Simulation summary

bare Mo(110) vs. a-HfO2 (6.7 OH/nm²), initial uptake of MoCl5 after the inhibitor (dimethylamino)trimethylsilane (100 Pa; a layer with a one-molecule gap in each cell wherever it stays), precursor pressure of 10 Pa | transition-state theory on r2SCAN+rVV10 (no better than guessing on published processes) (remark: this method missed its lab check on sticking probabilities; first steps on ideal surfaces, not a film's selectivity; one patch of a glass that a learned potential made; this approach missed its lab check on selectivity; uptake on Mo(110) may be too high) | base-10 logarithm of the uptake rate on Mo(110) relative to HfO2 at 250 °C 0.0